Computed values

crystal  space group  case  functional  remark  result
amorphous In-Zn oxide (In:Zn = 1:3)  -  In atom (with a share of the trapped electrons; neighbours O at 2.19, 2.27, 2.28 and 2.29 Å; nearest metal Zn at 2.55 Å; 2.57 Å from the defect) at interstitial H (charge -1; as a hydroxyl; nearest metals In at 2.6 Å, Zn at 2.7 Å, In at 2.7 Å, Zn at 2.9 Å and Zn at 2.9 Å)  r²SCAN  a learned potential made the glass; it may ionize in a larger cell; metals trap two of the electrons, and in HSE06 such forms are almost never as stable as charge +1; includes a lasting rearrangement of the glass  s-electron gain inside the atomic sphere vs. the same atom with no defect 0.15
H2O2 adsorbed on hydroxylated wurtzite ZnO(0001) with 5.6 bridging OH per nm²  -  coverage 0.92 per nm², reacted: split into O2H (on Zn) and H (on O), 1 O-H bond opened  HSE06-D3//r²SCAN+rVV10  not checked against measurements; the slab has an unscreened polarization field; other products may be lower  reactive adsorption energy E_ads vs. gas-phase adsorbate (more negative = stronger binding) -1.69 eV
elementary step Al(CH3)3* ⟶ Al(CH3)2* + CH3* on Al3Ti(110) (Al termination) precovered with 3.6 N(CH3)2/nm²  -  A = 1.4 nm²  harmonic transition-state theory on rev-vdW-DF2  this method missed its lab check on clean surfaces' barriers; the layer rearranges into a higher form than its reference, and a lower one may exist; the barrier may be far too high, as the top wasn't joined to the reactant; no saddle, as the path falls straight to the products; further bonds break past the saddle  log10 of the reactive sticking probability at 300 °C, assuming no blocking by the layer -11.1
neutral Si–O bond hydrolysis in SiF3–OSi(OH)3 (SiO2 cluster model) in water  -  microsolvated by 6 additional waters, in pure water, associative channel  ωB97M-V/SMD//B3LYP-D4  this method missed its lab check; the vibrations don't confirm a saddle  TS4 electronic energy relative to infinitely separated reactants (Si-O bond scission) -42.3 kJ mol⁻¹
amorphous indium tantalum oxide (In:Ta = 5:1 in atomic ratio) with interstitial hydrogen  -  Fermi level at the conduction band edge, relative to ½H2  HISS  a learned potential made the glass; not checked against measurements; single trapped electrons weren't searched, and may be lower in hybrids; some of its traps are shallow in r2SCAN, and may ionise in a larger cell  standard deviation of the defect formation energy across sites (q = -1) 0.52 eV
near-interface oxygen vacancy in a-HfO2/a-Al2O3  -  0.9 Å deep in a-Al2O3 from interface 1, bonded to 2 Al and 1 Hf, for E_F at the valence band edge of a-HfO2 and O2 molecules as the reservoir  HISS  one site in one model; not checked against measurements  formation energy, charge state +1 3.03 eV; formation energy, charge state 0 7.07 eV
Mo3Si  Pm-3n, no. 223  substitutional Zn impurity at the Mo site  RPBE on r²SCAN geometries  not checked against measurements  heat of solution of zinc (references: bulk Zn and bulk Mo) 1.87 eV
Ir(111)-(2×2) with 0.25 ML of O in fcc sites  -  O atom (bonded to C, and to 2 Ir of the surface) of intact adsorbed HCHO, 0.98 nm⁻² coverage  r²SCAN+rVV10  at best metastable, as a reacted form is lower  bond length d(O-C) 1.42 Å; oxygen–iridium bond distance to the surface 2.14 Å; height h above the top non-H atom of the adsorbate-free slab 0.6 Å
a-Nb2O5  -  reaction Nb-O + HF → Nb-F + H-O of one molecule with one Nb-O bond, at the transition state for one representative 1.9 Å Nb–O bond, attacked Nb coordinated by 6 O, leaving O by 3 Nb at 106° and 131° to that bond  r²SCAN+rVV10  a learned potential made the glass; the attacked bond doesn't fully break  partial-Hessian imaginary frequency (remaining host atoms fixed) 282 cm^-1; internuclear distance r between the attacked niobium and the leaving oxygen 2.08 Å; d(Nb–F) between the attacked atom and the F from the molecule 2.29 Å; d(F_molecule–H_transferred) 1.18 Å; r(leaving O···transferred H) 1.18 Å
otherwise hydrogen-terminated Si(110) surface  -  band of the Ge-H stretch of GeH bonded to three Si (one mode per cell) at the reacting site before the step Cl* + H* → HCl(g) (at two top atoms that face each other across a trough (Ge-Cl and Ge-H)), simulation cell of 1.3 nm²  r²SCAN+rVV10  -  ω_harm 2098 cm^-1; anharmonic frequency (Morse estimate) 2020 cm^-1; ν̃_harm with H replaced by ²H 1494 cm^-1
wurtzite AlN  P63mc  Ge on Al's site next to a vacancy of N, net spin 1 μB at charge -1 and 0 μB at charge -2, in a metastable form at charge -1  HSE  one charge is never the lowest (negative U)  mass-weighted atomic displacement between the relaxed -1 and -2 charge states 2.95 amu^½ Å; largest atomic displacement between the -1 and -2 charge states 0.28 Å
ordered Hf0.5Zr0.5O2  Pc, no. 7  substitutional Mn impurity at the Hf site, polar orthorhombic phase, Hf and Zr in alternate (001) planes, charge 0, spin 3/2, about C1 symmetry, nucleus: Zr with 7 O at 2.03 to 2.31 Å, 3.38 Å from the atom with the most spin  HSE  hardly checked against measurements for such a metal; the isotropic part is numerically unsure by about 3 MHz; the isotropic part lacks core polarization  A(⁹¹Zr) principal value (smallest in magnitude) -2.34 MHz; zirconium-91 principal hyperfine coupling (intermediate in magnitude) -2.53 MHz; zirconium-91 principal hyperfine coupling (largest in magnitude) -3.59 MHz
aluminum diffusion in the Mo lattice  -  -  r²SCAN  this method missed its lab check  energy penalty for substitutional occupancy by Al relative to its most stable state there 0.00 eV; energy difference between the substitutional Al–vacancy pair on Mo sites and the most stable state of Al there 2.97 eV
bare Ge(100), with buckled dimers (p(2×2))  -  surface Ge atom (bonded to 3 Ge, and to B of the adsorbate; 0.4 Å below the adsorbate-free surface's top heavy atom) beside intact adsorbed BCl3, coverage 0.78 per nm²  r²SCAN+rVV10  partly dissociated, with a bond stretched by over 18%; at best metastable, as a reacted form is lower  shortest Ge-Ge bond distance 2.43 Å; longest Ge–Ge bond length 2.50 Å; Ge–B bond length to the adsorbate 2.11 Å
(101) ZnF2  -  reaction Zn(CH3)* + F* → Zn vacancy + ZnF(CH3)(g) at a top Zn atom (originally bonded to 5 F), cell area 1.32 nm²  RPBE//r²SCAN+rVV10  not checked against measurements  ΔE_des of the etch product 0.80 eV
near-interface O vacancy in GeO2/Ge(111)  -  depth 1.4 Å in a-GeO2 from interface 1, site with 2 Ge bonds, Fermi level at the Ge valence-band maximum, referenced to O2 molecules  r²SCAN  one site in one model; not converged with the cell's size; not checked against measurements  formation energy, charge state +1 4.74 eV
hydroxylated m-HfO2(-111) with 2.3 terminal and 2.3 bridging OH groups per nm²  -  band of the skeletal bend at Mo bonded to five F and two O (mixed with the skeletal bend at Hf bonded to F and six O; the higher in wavenumber of 2 such; one mode per cell) at the reacting site after the step O-H* + MoF6 → O-MoF5* + HF, simulation cell of 1.3 nm²  r²SCAN+rVV10  other bonds also changed, which the equation doesn't show; the product may have lower forms; less sure, as it couples to atoms that were held  share of the assigned vibration in the band 45 %
Zn2SnO4  P4122, no. 91  interstitial Mo  HSE  the guest may have taken a host atom's site; this charge state isn't settled  nearest-neighbor Mo-O distance (charge state +4) 1.94 Å; nearest-neighbor Mo-O distance (charge state +3) 2.06 Å
a-GeSe2  -  one NH3 molecule  transition-state theory on PBE0-D3(BJ) on r²SCAN+rVV10 geometries  not checked against measurements; a learned potential made the glass; may hold only below about 10^2 Pa; uncertain by an order of magnitude or more; a real film may be far more permeable; in some cells a lower path may be missing, or the top is approximate, as no saddle converged, or one of the path's saddles is unconfirmed, so the barrier may be too low  base-10 logarithm of the dilute-gas permeability P in mol/(m s Pa) at 25 °C, median across 5 cells -19.8
Mo2C  Pbcn  dissolved Sn, rich limits set by the pure elements or spontaneous vacancies, ignoring other compounds  optB86b-vdW on r²SCAN geometries  the same calculation in r2SCAN missed its lab check; this route is in doubt  Mo-rich equilibrium activation enthalpy of diffusion via V_Mo, with its most stable site as the zero of energy 5.16 eV; activation energy for Mo-vacancy-mediated diffusion at equilibrium under C-rich conditions, referenced to the most stable site 4.88 eV
amorphous InGaZnO4 (cooled at 3 K/ps)  -  H atom (neighbours Zn at 1.57 Å (which has 3 O), Zn at 1.80 Å (3 O); nearest O at 2.19 and 2.84 Å) at an O vacancy holding one H (charge 0; as H on metal; the missing O was bonded to 2 In and 1 Zn; nearest metals In at 1.9 Å, In at 2.1 Å, Zn at 2.1 Å, Ga at 3.3 Å and Zn at 3.4 Å)  r²SCAN  a learned potential made the glass; it may ionize in a larger cell; this form is never the stable one in HSE06  s-projected atomic spin population (PAW sphere) 0.020 electrons
Ru(0001)-(2×2)-O (hcp hollow, 1/4 ML)  -  band of the symmetric Pt-C stretch of CH3 bonded to Pt (one mode per cell) at the reacting site after the step Pt(MeCp)Me3 → C9H15Pt* + H* (Pt(MeCp)Me3 dissociates at a C-H bond of the ring's methyl), simulation cell of 1.0 nm²  GGA-PBEsol  such values missed their lab check in r2SCAN+rVV10; the product may have lower forms  ω_harm 561 cm^-1
SiO2(101) (α-cristobalite, 4.9 single silanols/nm²)  -  reaction O-AlMe2* + MeOH → O-AlMe(OMe)* + CH4 (co-reactant's ligand exchange; following O-H* + AlMe3 → O-AlMe2* + CH4; the grafted Al is bonded to one O and one OH of the surface), simulation cell of area 1.63 nm²  HSE06-D3(BJ)//r²SCAN+rVV10 with a CCSD(T) cluster correction  not checked against measurements  adsorption energy prior to reaction (negative values indicate binding) -0.94 eV; overall reaction energy ΔE (isolated reactants → isolated products) -1.04 eV; reaction energy from isolated reactants to adsorbed products (before desorption) -1.29 eV; desorption energy of the gas-phase product 0.25 eV
free-standing β-Ga2O3 (001) slab (C2/m phase) with 6 cation layers  -  indexed with a = 12.2 Å, b = 3.0 Å, c = 5.8 Å, clean slab biaxially strained by -2%  one-shot HSE06 on r²SCAN+rVV10 orbitals and geometries  not checked against measurements  γ_surf (mean of both faces, relative to the equally strained crystal) 1.43 J/m²; energy relative to the bulk β (C2/m) phase without strain 294.2 meV per cation
bare Co(0001) facet  -  reaction F* + BF2* → BF3 (ligand's removal by a reducing agent's fragment; following BF3 → BF2* + F*; the grafted B is bonded to two Co of the surface), surface supercell of 0.84 nm²  r²SCAN+rVV10  -  Bader charge of the reacting B atom at the transition state 1.68 e; Bader charge of the reacting F atom at the transition state -0.73 e
a-In–Ga–Zn–O with cation ratio In:Ga:Zn = 2:3:1  -  O atom (bonded to 2 In and 1 Ga; 3.35 Å from the defect) at an O vacancy (charge +2; the missing O was bonded to 1 In and 2 Ga; nearest metals Ga at 1.9 Å, Ga at 2.3 Å, In at 2.5 Å, In at 3.0 Å and Ga at 3.2 Å)  r²SCAN  such values missed their lab check; a learned potential made the glass  electric quadrupole coupling constant C_Q of the O-17 nucleus 4.05 MHz; quadrupolar asymmetry parameter η_Q 0.05
Y-doped antipolar orthorhombic Pbca HfO2 with 6.25% Y on the cation sites and 1.56% charge-compensating O vacancies on the O sites  -  ε_xx = ε_yy = 0% referred to the polar phase's (111) plane, this phase's own lowest-energy orientation, one SQS realization, Hf30Y2O63  r²SCAN+rVV10  not checked against measurements  ΔE vs. polar Pca21 film -14.4 meV per formula unit
alpha-Al2O3  -  substitutional C impurity at the Al site paired with a substitutional Zn impurity at the Al site, charge +1, C1 symmetry, local vibrational mode: the 2nd highest of 3  HSE06 at r²SCAN's lattice  its lab check passed, but had no case like this  harmonic vibrational wavenumber 1420 cm^-1
h-BN  P63/mmc, no. 194  B antisite on the N site paired with a N vacancy, at the measured lattice, charge +1, atom: N with 3 B at 1.37 to 1.49 Å, 2.5 Å from the defect  r²SCAN  leaves out electrons in basins with no nucleus  N Bader charge q (ground state) -2.22 e; change in N Bader charge relative to the perfect crystal 0.00 e
beta-Si3N4  -  substitutional Al impurity at the Si site paired with interstitial H, net magnetization 1 μB (q = -1), 0 μB (q = -2)  HSE  one charge is never the lowest (negative U); it has rearranged away from the named sites; the pair isn't bound at some charges  mass-weighted atomic displacement between the relaxed -1 and -2 charge states 2.91 amu^½ Å; largest atomic displacement between the -1 and -2 charge states 0.82 Å
ordered Mg0.75Cd0.25Te  P-43m, no. 215  interstitial H, ordered alloy, chemical potentials referenced to the elemental phases  rev-vdW-DF2 with HSE06 band edges  a lower state may be missing; not checked against measurements  E_form (E_F at midgap) 1.24 eV; most stable charge state with the Fermi level at midgap -1 e
PtF6* + Si* -> PtF5* + SiF* on Pt (111)  -  -  harmonic transition-state theory on RPBE//rev-vdW-DF2  the saddle is only one stage's, and another may be higher; DFT didn't follow the whole path  log10 of the reverse reaction rate per site in s⁻¹ at unit coverages and 300 °C -10.4